r²SCAN gives Al5N2As2Sb (R3m) (remark: without LO-TO splitting) a highest phonon wavenumber at q = 0 (without LO–TO splitting) of 726 1/cm.

SevenNet-l3i5+D3(BJ) (machine-learned potential) predicts that ordered Ba0.5Ca0.5PdO3 (Amm2) (remark: without LO-TO splitting) has a highest phonon wavenumber at q = 0 (without LO–TO splitting) of 577 1/cm.